DFT results

## Mg2SnCdO4 [Pmm2]
rev-vdW-DF2 results
median optical transition energy: 4.237 eV

## Zn2CaAs2 [P4/nmm]
vdW-DF3-opt2 results
computed bandgap energy: 0.0 eV

## Al2Ga2P3Sb [Cm]
r²SCANh results
volume: 22 Å³ per atom

## Ag5LaSe4 [C2/m], +1.6% biaxial strain in the (100) plane, other dimensions held
MACE-MPA-0 (machine-learned potential) results
strain energy per atom: 3.866 meV per atom
half-trace of the in-plane stress tensor (compression negative): 1.495 GPa